With DFT (r2SCAN), we obtain for Pb2P3O10 in Cm, No. 8 (geometry optimized at the r²SCAN level, axis convention c < a < b) a Fermi velocity averaged over the Fermi surface of 1.89 ×10⁵ m/s.
Calculations on Sr2Bi3 in Pnna, No. 52 (crystal structure from r²SCAN, lattice constants ordered c < b < a) with r2SCAN+SOC (remark: without dispersion, so weakly bound layers or chains may lie too far apart) yield a Fermi velocity averaged over the Fermi surface of 5.66 ×10⁵ m/s.
Calculations on Hf2PdH2 in I4/mmm, No. 139 (cell and coordinates from the r²SCAN meta-GGA) with DFT (r2SCAN) yield a Fermi velocity averaged over the Fermi surface of 4.45 ×10⁵ m/s.
Calculations on Y5S7 in C2/m, No. 12 (r2SCAN-relaxed structure, b < c < a) with hybrid DFT (HSE06) yield a Fermi velocity averaged over the Fermi surface of 6.82 ×10⁵ m/s.
With hybrid DFT (HSE06), we obtain for LiRuSn4 in I4/mcm, No. 140 (cell and coordinates from the r²SCAN meta-GGA) a Fermi velocity averaged over the Fermi surface of 6.52 ×10⁵ m/s.
Calculations on La3Os in Pnma, No. 62 (geometry optimized at the r²SCAN level, axis convention c < a < b) with r2SCAN+SOC yield a Fermi velocity averaged over the Fermi surface of 1.67 ×10⁵ m/s.
With LAK, we obtain for CsCl-type LiHg in Pm-3m, No. 221 (cell and coordinates from the r²SCAN meta-GGA) a Fermi velocity averaged over the Fermi surface of 13.0 ×10⁵ m/s.
Calculations on fluorite-type NbH2 in Fm-3m (r2SCAN structure) with DFT (r2SCAN) yield a Fermi velocity averaged over the Fermi surface of 6.08 ×10⁵ m/s.
With r2SCAN+SOC, we obtain for SrPt3Al2 in P6/mmm, No. 191 (cell and coordinates from the r²SCAN meta-GGA) a Fermi velocity averaged over the Fermi surface of 9.90 ×10⁵ m/s.
With DFT (r2SCAN), we obtain for CsCl-type LuMg (cell and coordinates from the r²SCAN meta-GGA) a Fermi velocity averaged over the Fermi surface of 5.46 ×10⁵ m/s.
With DFT (PBEsol), we obtain for CaZn2 in Imma, No. 74 (crystal structure from r²SCAN, cell edges a, b, c in order of increasing length) a Fermi velocity averaged over the Fermi surface of 6.27 ×10⁵ m/s.
With hybrid DFT (HSE06), we obtain for Hf2Ga in I4/mcm (r2SCAN structure) a Fermi velocity averaged over the Fermi surface of 4.92 ×10⁵ m/s.
With r2SCAN+SOC, we obtain for Pt3Bi2S2 in I213, No. 199 (cell and coordinates from the r²SCAN meta-GGA) a Fermi velocity averaged over the Fermi surface of 5.19 ×10⁵ m/s.
Calculations on Na5Sn2 in R-3m, No. 166 (cell and coordinates from the r²SCAN meta-GGA) with hybrid DFT (HSE06) yield a Fermi velocity averaged over the Fermi surface of 6.59 ×10⁵ m/s.
With DFT (PBEsol), we obtain for BiRe2O6 in C2/c, No. 15 (r2SCAN-relaxed structure, b < c < a) a Fermi velocity averaged over the Fermi surface of 3.49 ×10⁵ m/s.
With LAK, we obtain for Lu4Ru7Ge6 in Im-3m, No. 229 (cell and coordinates from the r²SCAN meta-GGA) a Fermi velocity averaged over the Fermi surface of 2.68 ×10⁵ m/s.
With DFT (PBEsol), we obtain for rock-salt NbC in Fm-3m (r2SCAN structure) a Fermi velocity averaged over the Fermi surface of 8.16 ×10⁵ m/s.
Calculations on B13C2 in R-3m, No. 166 (cell and coordinates from the r²SCAN meta-GGA) with LAK yield a Fermi velocity averaged over the Fermi surface of 3.93 ×10⁵ m/s.
With hybrid DFT (HSE06), we obtain for La4Pb3 in I-43d, No. 220 (cell and coordinates from the r²SCAN meta-GGA) (remark: its Fermi surface is small, so slight doping could change this greatly; it has a gap, or nearly one, in some functional, so may be no metal) a Fermi velocity averaged over the Fermi surface of 4.24 ×10⁵ m/s.
With LAK, we obtain for LuCu2Si2 in I4/mmm, No. 139 (cell and coordinates from the r²SCAN meta-GGA) a Fermi velocity averaged over the Fermi surface of 8.91 ×10⁵ m/s.
Calculations on CaCu5-type LaCu5 in P6/mmm (r2SCAN structure) with DFT (r2SCAN) yield a Fermi velocity averaged over the Fermi surface of 5.41 ×10⁵ m/s.
With DFT (PBEsol), we obtain for Hf3Ge2 in P4/mbm, No. 127 (cell and coordinates from the r²SCAN meta-GGA) a Fermi velocity averaged over the Fermi surface of 3.54 ×10⁵ m/s.
Calculations on Ca3Ni7B2 in R-3m, No. 166 (cell and coordinates from the r²SCAN meta-GGA) with LAK yield a Fermi velocity averaged over the Fermi surface of 3.69 ×10⁵ m/s.
Calculations on LiZrSe2 in P-3m1, No. 164 (cell and coordinates from the r²SCAN meta-GGA) with hybrid DFT (HSE06) (remark: the lattice has imaginary phonons at 295 K in one or more functionals) yield a Fermi velocity averaged over the Fermi surface of 6.86 ×10⁵ m/s.